clean m-ZrO2(-111), N atom (bonded to 2 C and Ta; one of 3 alike) of intact adsorbed Ta(NMe2)5, coverage 0.75 per nm²; PBEsol ΔSCF on r²SCAN+rVV10 geometries (remark: not checked against measurements; partly dissociated, with a bond stretched by over 18%); N 1s BE shift, ref. N bonded to 2 C and Ta in gaseous Ta(NMe2)5, averaged over 5 such atoms: 0.22 eV
amorphous In-Ga-O with In:Ga = 2:1, In atom (bonded to 6 O at 2.00 to 2.56 Å), defect-free, quenched sample 8; r2SCAN (remark: such values missed their lab check, which had only other elements; a learned potential made the glass); quadrupole coupling constant C_Q of ¹¹⁵In: -281 MHz; η_Q: 0.16
V_O + S near the interface of a-HfO2 on a-SiO2, 0.3 Å into the amorphous HfO2 from interface 1; HSE06 (remark: one site in one model; a metastable level; the glass itself may hold the carrier; this method missed its lab check); E(+1/0) − E_V, with E_V of amorphous HfO2: 0.87 eV
aqueous H2O2 + F⁻ oxidation of the Si–C bond of Si(OSiH3)2(OH)–CH3, a cluster model of low-κ OSG, 3 further explicit waters, etchant at 1 mol/L, its parts already together, multistep oxidation; PBE0-D3(BJ)/SMD//B3LYP-D4 (remark: this method missed its lab check); largest free energy barrier at 25 °C measured from the reactants or any preceding minimum: 145.4 kJ mol⁻¹; log₁₀(k_TST/s⁻¹) per bond (25 °C, [preassociated etchant] = 1 M): -12.7